First-principles data

According to optB86b-vdW, tetragonal IrRhPt₁₀ (I4/mmm) (-1.5% biaxial strain parallel to (001)) has a density of states within about 0.4 eV of the Fermi energy of 1.483 states/eV per atom. According to PBEsol, trigonal In₄GaAlN₆ (P3m1) has a V/N of 13.9 Å^3/atom. According to PET-OMAD-S (machine-learned potential), triclinic Ti₈Al₂BiSb (P1̄) has a formation enthalpy of -0.31 eV per atom. At the r2SCAN level, trigonal MgTlO₆I (P312) (remark: doubtful) shows a mh* (harmonic average over directions) of 3.634 mₑ. According to PBEsol, V4InAlC2 (P-6m2) (remark: without LO-TO splitting) has a highest-frequency Γ mode without LO–TO splitting of 712 cm⁻¹. According to r2SCAN, orthorhombic Fe₆InPb₅ (Imm2) has a formation enthalpy of 0.26 eV per atom. At the HSE06 level, WMo2Cr (F-43m) (-0.75% biaxial strain in the (001) plane) shows a strain-induced change in total energy of 2.486 meV atom⁻¹ and a mean in-plane stress σ∥ (positive = tensile) of -4.197 GPa. According to LDA, Hf3Se2 (I4/mmm) (+1% uniaxial strain along [110]) has a density of states within about 0.2 eV of the Fermi energy of 0.353 states/eV per atom, a strain-induced change in total energy of 1.635 meV atom⁻¹ and a stress along the uniaxial loading direction (positive for tension) of 2.576 GPa. According to r2SCAN, cubic Pd₃Zn (Pm3̄m) (+0.75% biaxial strain parallel to (001)) (remark: without LO-TO splitting) has a highest-frequency Γ mode without LO–TO splitting of 221 cm⁻¹. At the PBEsol+DMFT level, TaNbSi2C4 (P3m1) shows a maximum PM-phase persistent d-shell moment of 0.058 μ_B, a max. d-shell μ_inst of 1.632 μ_B and a quasiparticle mass enhancement factor m*/mb of 1.036. According to LDA, tetragonal CdAt₂ (P4₂/nmc) has a formation enthalpy of -0.57 eV per atom. At the PBEsol level, tetragonal Sr₂AgGa (P4/mmm) shows a V/N of 28.2 Å^3/atom. At the vdW-DF-C09 level, rhombohedral SrCaO₂ (R3̄m) (remark: without LO-TO splitting) shows a highest-frequency Γ mode without LO–TO splitting of 460 cm⁻¹. According to r²SCAN+SOC, rhombohedral Ca₂CuZn₃ (R3̄m) has a density of states within about 0.2 eV of the Fermi energy of 0.500 states/eV per atom. According to r2SCAN, Y4Hf3ZrSb4 (C2/m) has a mean Zr–neighbor distance (8 nearest neighbors) of 3.037 Å and a mean Hf–neighbor distance (8 nearest neighbors) of 3.030 Å. At the PBEsol level, SbNO (Cc) shows a softest optical mode frequency at q = 0 (negative if unstable) of 129.3 cm⁻¹. According to r²SCAN+SOC, tetragonal LaRuCoAs₂ (I4̄m2) has a density of states within about 0.2 eV of the Fermi energy of 0.451 states/eV per atom. According to PET-OMat-S (machine-learned potential), orthorhombic Rb₂LiBi (Cmcm) (-2% biaxial strain parallel to (001)) has a strain-induced change in total energy of 2.303 meV atom⁻¹ and a mean in-plane stress σ∥ (positive = tensile) of -0.441 GPa. At the PBEsol level, PdCd2 (I4/mcm) (on the lattice of PdIn2) shows a mean bond length between the Cd site and its 15 nearest neighbours of 3.279 Å. According to PBEsol, rhombohedral Al₇As₅Sb₂ (R3m) (at 3 GPa) has a softest optical mode frequency at q = 0 (negative if unstable) of 31.82 cm⁻¹. According to LDA, hexagonal Mo₂BP (P6₃/mmc) has a formation enthalpy of -0.47 eV per atom. At the r2SCAN level, Hf2TiRh (P4/mmm) (on the lattice of Hf2ZrRh) (remark: doubtful) shows an average Fermi velocity of 2.589 10⁵ m/s. At the LDA level, L12 Pt3Ni (Pm-3m) shows a density of states within about 0.4 eV of the Fermi energy of 1.579 states/eV per atom, a DOS spin polarization near EF of -20.39 % and a maximum local spin moment of 0.538 μ_B. At the PET-MAD-S 1.6 (machine-learned potential) level, In2AlAs3 (P-3m1) shows a shear modulus (VRH average) of 32.34 GPa, an E_VRH of 84.00 GPa, a C11 of 113.9 GPa, a C12 of 42.64 GPa, a C13 of 50.71 GPa and a C33 of 110.0 GPa.